{"formula": "Pt2B", "sg": "P63/mmc", "xc": "GGA-PBEsol", "formation energy [eV per atom]": -0.2}
{"formula": "PdSi2", "sg": "C2/m", "xc": "RPA@r2SCAN", "formation energy [eV per atom]": -0.1}
{"formula": "B2 TiPt", "sg": "Pm-3m", "xc": "DFT-LDA", "formation energy [eV per atom]": -0.8}
{"formula": "NaAg3HfS4", "sg": "Imm2", "xc": "GGA-PBEsol", "formation energy [eV per atom]": -0.7}